r²SCAN-D4//ωB97X-D3(BJ) predicts that the gas-phase dissociation BBr3(SMe2) → BBr2(SMe2) + Br (remark: not checked against measurements) has a bond dissociation energy at 0 K of 3.75 eV. PBE0-D3(BJ)//ωB97X-D3(BJ) gives the gas-phase dissociation WO2(NMe2)2 → WO(NMe2)2 + O (remark: not checked against measurements) a bond dissociation energy at 0 K of 7.13 eV. CCSD(T)//ωB97X-D3(BJ) predicts that the gas-phase dissociation GaH3(SMe2) → GaH3 + Me2S (remark: not checked against measurements) has a bond dissociation energy at 0 K of 0.73 eV. r²SCAN-D4//ωB97X-D3(BJ) gives the loss of SiH3 from Sn(SiH3)3 to give Sn(SiH3)2 in the gas phase (remark: not checked against measurements) a bond dissociation energy at 0 K of 1.98 eV. B2GP-PLYP-D3(BJ)//ωB97X-D3(BJ) gives the gas-phase dissociation RhCp(PF3) → RhCp + PF3 (remark: not checked against measurements; a ground state's spin is unsure) a bond dissociation energy at 0 K of 2.29 eV. CCSD(T)//ωB97X-D3(BJ) predicts that O atom loss from gaseous SeOBr2 to form SeBr2 (remark: not checked against measurements) has a bond dissociation energy at 0 K of 3.54 eV. r²SCAN-D4//ωB97X-D3(BJ) gives the gas-phase dissociation Hf(NMe2)2(OMe) → Hf(NMe2)(OMe) + NMe2 (remark: not checked against measurements) a bond dissociation energy at 0 K of 3.98 eV. CCSD(T)//ωB97X-D3(BJ) predicts that Cl atom loss from gaseous CH2Cl2 to form CH2Cl (remark: not checked against measurements) has a bond dissociation energy at 0 K of 3.31 eV.